Computed values

crystal & symmetry & functional & result \\
\hline
Ta2VF12 & P-1 & r²SCAN+U+rVV10 & first-order pressure coefficient of the electronic gap -75.1 meV/GPa; calculated derivative of the band gap with respect to ln V 1.69 eV; calculated direct-gap volume deformation potential aV 1.88 eV; d ln μ/d ln V of the magnetic moment μ 0.00; bulk modulus B 22.4 GPa \\
Cu(OH)Cl & P21/c & HSE06 & max abs(m) in Cu atomic spheres 0.75 μB \\